Computed values

At the r2SCAN level, hexagonal KThPt₄ in P6/mmm, No. 191 shows a mean atomic volume of 24.5 Å3/atom. At the r²SCAN+U ΔSCF level, tetragonal YOI in P4/nmm, No. 129 shows a ΔE_Stokes(Ce³⁺) of 0.16 eV. According to r2SCAN, W26C27 in P-6m2 has a magnetization M of 0.00 μ_B/atom. According to r2SCAN, the (110) surface of tetragonal SrY₂Ge₄O₁₂ in P4/nbm, No. 125 (same facet, different termination) (remark: may be polar) has a surface energy γ of 1.57 J/m2. According to r2SCAN, the (010) surface of orthorhombic Sc₂Fe₃Co in Cmcm, No. 63 has a surface energy γ of 1.97 J/m2. At the HSE06 level, monoclinic Mg₂HgTe₃ in Cc, No. 9 shows a calculated direct gap E_g^dir of 2.07 eV and a calculated energy gap including spin-orbit interaction of 1.79 eV. According to r2SCAN, the (201) surface of tetragonal ScNi₄Ge₂ in P4₂/mnm, No. 136 (spin polarization neglected) has a surface energy γ of 1.77 J/m2. According to r2SCAN, the (010) surface of monoclinic NaHf₅Ti₂Si₇Te₇ in C2/c, No. 15 has an energy of adsorption of H₂O (r²SCAN meta-GGA) of -0.69 eV. According to r²SCAN+rVV10, tetragonal Zr₄Cu₂Si₅S₃ in P4mm, No. 99 has a ρ of 5.37 g cm⁻³, a formation energy ΔE_cp relative to the most competing phases of 110 meV/atom, a cohesive energy of 5.65 eV per atom and a Fermi-level density of states of 0.20 per eV per atom. According to r2SCAN, MgTiN2 in P4/nmm has a ρ of 3.48 g cm⁻³, a formation energy ΔE_cp relative to the most competing phases of 77 meV/atom and a cohesive energy of 5.48 eV per atom. According to r2SCAN, tetragonal ZrFe₄P₂ in P4₂/mnm, No. 136 has a mean atomic volume of 12.8 Å3/atom. At the r2SCAN level, trigonal CsZr₃Se₆ in P3̄1m, No. 162 shows a bulk elastic modulus of 24 GPa. At the r2SCAN level, the point defect Vac_O (q = 0) in tetragonal AlGe₃V₈O₁₆ in P4̄m2, No. 115 (oxygen chemical potential at its upper limit) shows a defect formation energy of 4.06 eV. At the r²SCAN+rVV10 level, trigonal Zr₃Cd₂B₄ in P3̄m1, No. 164 shows an elastic shear modulus of 75 GPa and an elastic modulus of 191 GPa. At the HSE06 level, monoclinic PbTi₃O₇ in P2₁/m, No. 11 shows a mean atomic volume of 12.1 Å3/atom. According to the study of a defect (r²SCAN, along one configuration coordinate), Sb on Te's site in Si2Te3Se in I-4 has a room-temperature linewidth of the acceptor emission band of 0.32 eV and a Huang–Rhys parameter S of the defect center of 11.7.